DFT results

Within r²SCAN, Ni<sub>2</sub>FePdO<sub>6</sub> (R3) is found to have a volume of 9.8 Å³/atom.
Within r²SCAN, PbZr<sub>3</sub>O<sub>7</sub> (P2<sub>1</sub>/m) is found to have a volume of 14.8 Å³/atom.
Within r²SCAN, a randomly mixed alloy of SrZr<sub>0.125</sub>Sn<sub>0.875</sub>O<sub>3</sub> (I4/mcm) (remark: The cell didn't keep the structure that is given, since the atoms of one kind of site moved 0.38 Å together and its atoms lie 0.29 Å (rms) from their sites, so its values are those of a distorted form) is found to have a volume of 13.3 Å³/atom.
Nb2PdSe2S4 (C2/m) was studied in r2SCAN+rVV10, where its volume equals 20.6 Å³/atom.